Simulation summary

r2SCAN+rVV10 gives a wurtzite Al$_{0.67}$Sc$_{0.33}$N(0001) thin-film capacitor with its top and bottom Pt(111) electrodes shorted together (8 cation planes thick, ordered alloy with zigzag chains of the rarer cation, fcc Pt strained to fit the film, abrupt single-domain model, with Hf in place of all the outermost cations at its top interface, polarized toward the top interface, planes counted from the interface that the polarization points away from) (remark: not checked against measurements) an average Bader charge of the cations in cation plane 1 of 2.23 e, an average Bader charge of the cations in cation plane 2 of 2.23 e, an average Bader charge of the cations in cation plane 3 of 2.23 e, an average Bader charge of the cations in cation plane 4 of 2.23 e, an average Bader charge of the cations in cation plane 5 of 2.23 e and an average Bader charge of the cations in cation plane 6 of 2.23 e.
r2SCAN+rVV10 gives a zero-bias (short-circuit) capacitor with Ir(110) contacts on both sides of a P21/c HfO$_2$(001) layer (8 cation planes thick, clamped to the polar phase's lattice, twofold axis a along the polar phase's long axis, fcc Ir strained to fit the film, abrupt single-domain model, planes counted from an interface, mean of both sides) (remark: not checked against measurements) an average Bader charge of the cations in cation plane 1 of 2.51 e, an average Bader charge of the cations in cation plane 2 of 2.64 e, an average Bader charge of the cations in cation plane 3 of 2.64 e and an average Bader charge of the cations in cation plane 4 of 2.64 e.
r2SCAN+rVV10 gives a shorted capacitor of wurtzite Ga0.67Sc0.33N (0001) between Ti-ended TiC(111) electrodes (8 cation planes thick, ordered alloy with zigzag chains of the rarer cation, rock-salt TiC strained to fit the film, single domain, planes counted from the interface that the polarization points away from) (remark: not checked against measurements; the electrode is strained by up to 6.3%; an interface reacted) an average Bader charge of the cations in cation plane 1 of 1.08 e, an average Bader charge of the cations in cation plane 2 of 1.66 e, an average Bader charge of the cations in cation plane 3 of 1.70 e, an average Bader charge of the cations in cation plane 4 of 1.70 e, an average Bader charge of the cations in cation plane 5 of 1.70 e and an average Bader charge of the cations in cation plane 6 of 1.68 e.